First-principles data

| Compound | Case | Method | Remark | Result |
|---|---|---|---|---|
| c-CH(CH2CH3)CH2CH2CH2CH2/Mo(110) | - | rev-vdW-DF2 | - | zero-point energy change on adsorption -0.08 eV; net Bader charge on the adsorbate -0.10 e; work function change on adsorption (one adsorbate per 1.12 nm²) -0.75 eV; highest harmonic wavenumber of the adsorbate 3017 cm-1 |
| the gas-phase dissociative ionization e⁻ + TiF4(thf) → TiF4⁺ + THF + 2 e⁻ | thf: tetrahydrofuran | PBE0-D3(BJ)//ωB97X-D3(BJ) | not checked against measurements | thermochemical threshold energy at 0 K 14.98 eV |
| gaseous Ta(OMe)2 | name: dimethoxotantalum | B2GP-PLYP-D3(BJ)//ωB97X-D3(BJ) | a ground state's spin is unsure | electronic energy of the quartet relative to the doublet 0.26 eV |
| gas-phase dissociative electron attachment e⁻ + TaCl5(NCMe) → TaCl4(NCMe) + Cl⁻ | NCMe: acetonitrile | PBE0-D3(BJ)//ωB97X-D3(BJ) | not checked against measurements | thermochemical threshold energy at 0 K 0.05 eV |